Calculated properties

According to DFT-LDA, a sheet of Bi1 S1 Sb1 Te2 (remark: doubtful: it includes the strain energy of another functional's geometry) has a formation energy of -0.2 eV per atom.